{"compound": "tetragonal Mg5AgSn4", "space_group": "P4/mmm, #123", "system": "Mg_Sn (q = 0) defect (site 1 of 2), supercell size: 40 atoms", "method": "optB88-vdW", "density of states within about 0.4 eV of the Fermi level [states/eV per atom]": 0.400}